Simulation summary

With DFT-r2SCAN, we obtain for trigonal Pt₃Cu₂ (P3̄m1) (in the unit cell of Cu₂Al₃) a N(E) within ~0.2 eV of E_F of 1.234 states/eV per atom.